{"compound": "amorphous InGaZnO4", "system": "In atom (bonded to 6 O; 3.21 Å from the defect) at interstitial H (charge -1; as a hydroxyl; nearest metals Ga at 2.2 Å, Zn at 2.4 Å, Ga at 2.4 Å, In at 2.9 Å and Ga at 3.0 Å)", "method": "r²SCAN", "remark": "such values missed their lab check, which had only other elements; a learned potential made the glass; metals trap two of the electrons, and in HSE06 such forms are almost never as stable as charge +1; includes a lasting rearrangement of the glass", "quadrupole coupling constant C_Q of ¹¹⁵In [MHz]": 171, "ηQ": 0.35}